First-principles data

Q: What does r2SCAN give for the neutral point defect As_{i} in In2GaPAs2 (P3m1, trigonal) (24 atoms per supercell, pure elements as reference) (remark: doubtful: it includes the strain energy of another functional's geometry)?
A: The defect formation energy is 2.18 eV.

Q: What does PBE give for Al4PAs2Sb (R3m, rhombohedral)?
A: The calculated smallest valence-to-conduction band gap at the same k-point is 0.579 eV.

Task: estimate the PET-MAD-S 1.6 (machine-learned potential) result for GaVC2 (P63mc, hexagonal).
Answer: formation energy per atom 0.25 eV per atom

Q: What does r2SCAN give for YSc2InN4 (R-3m, rhombohedral)?
A: The cell parameter a is 3.299 Å and the unit cell dimension c is 31.97 Å.

Q: What does PBEsol give for the neutral point defect V_{Se} (site 1 of 3) in a sheet of PdNb2S3Se3 (calculated in a cell of 27 atoms) (remark: doubtful)?
A: The vacuum work function is 5.30 eV.

Q: What does PBEsol give for the neutral point defect Li_{i} in InGaN2 (P3m1, trigonal) ((0001) biaxial strain ε = +1% (indexed on the ordered crystal's axes), 36 atoms per cell)?
A: The maximum atomic displacement in the host lattice is 0.109 Å.

Q: What does PBE give for P substituting for C in Zr3CN2 (P-1) (1 in 4)?
A: The DOS within ~0.4 eV of EF is 0.310 states/eV per atom.

Q: What does PBEsol give for Sn3GeSi2N8 (Pm)?
A: The electron band mass is 0.24 m₀.